[r²SCAN+rVV10] AlN [Fm-3m]: formation energy = -1.53 eV/atom; vs experimental value: AlN (hexagonal, P63mc): formation enthalpy -75.6 kcal/mol (298 K)
[DFT-r2SCAN] CuGa2AsS2 [I-4m2]: formation energy = -0.59 eV/atom
[DFT-r2SCAN] cerium ruthenium germanide (CeRuGe) [P4/nmm]: formation energy = -0.72 eV/atom
[DFT-r2SCAN] neodymium magnesium nickel antimonide (NdMgNiSb2) [Pmm2]: formation energy = -0.72 eV/atom
[DFT-r2SCAN] Pr2Co2Si2I [P-4m2]: formation energy = -0.87 eV/atom
[DFT-r2SCAN] zinc tin fluoride (ZnSnF4) [C2/c]: formation energy = -2.44 eV/atom
[DFT-r2SCAN] lead zirconium fluoride (PbZrF6) [C2/m]: formation energy = -3.53 eV/atom
[DFT-r2SCAN] PbAs2O6 [P6_3/mcm]: formation energy = -1.39 eV/atom